First-principles data

formula; space group; method; remark; formation enthalpy [eV per atom]
Mo2TaN3; P-31m; HSE06 hybrid DFT; doubtful: it includes the strain energy of another functional's geometry; -0.59
Mn3FeAl2B4; Cm; DFT (PBEsol); -; -0.49
Cu4AgCo; P4mm; PET-OMat-S (machine-learned potential); -; 0.12
Al2Ga3PSb4; R3m; SevenNet-l3i5 (machine-learned potential); -; -0.17